DFT results

crystal & symmetry & system & functional & remark & result \\
\hline
TiHf$_2$N$_3$ & I4/mmm & - & OFR2 & - & energy of formation -1.9 eV/atom \\
BaLaCuS3 & Cmcm & - & DD-r2SCANH with spin-orbit coupling & - & excess of the least direct gap over the band gap by DD-r2SCANH 0.22 eV \\
LuKSe$_2$ & R-3m & - & r2SCAN & - & net moment 0.0 μB/atom \\
Mg$_2$BaSi$_2$O$_7$ & C2/c & - & r2SCAN & - & energy of formation -3.1 eV/atom \\
ordered In$_{0.5}$Al$_{0.5}$Sb & P-4m2 & - & HSE06 & - & complexity factor of the holes in HSE06 0.7; hole mass in HSE06, in the lightest direction 0.25 mₑ; hole mass in HSE06, in the heaviest direction 0.43 mₑ; least vertical distance from the holes' band to the next, near its edge, in HSE06 0.11 eV; assured complexity factor of the holes in HSE06 0.7; assured density-of-states mass of the holes in HSE06 0.23 mₑ \\
pyrochlore Ta$_2$Ca$_2$O$_7$(211) surface & - & - & r2SCAN & - & surface energy 1.9 J/m2 \\
Ni$_6$NbZr & P-6m2 & - & r2SCAN & - & energy of formation -0.3 eV/atom \\
Ir$_3$NiPr$_2$(0001) surface & R-3m & slab: large & RPBE & - & adsorption energy of CO by RPBE -2.48 eV \\
PbGeS$_2$ & Pmn2$_1$ & - & r2SCAN+rVV10 & - & net moment 0.0 μB/atom \\
NbHf$_4$N$_5$(001) surface & I4/m & - & r2SCAN & - & work function 2.3 eV \\
ordered BeTe$_{0.75}$Se$_{0.25}$(201) surface & P-4m2 & - & r2SCAN+rVV10 & may be polar & surface energy 0.7 J/m2 \\
Hf$_5$Al$_2$N$_3$ & R-3m & - & r2SCAN+rVV10 & - & density 11.17 g/cm³; energy above competing phases 35 meV/atom; cohesive energy 6.90 eV/atom; states at Fermi level 0.34 per eV per atom \\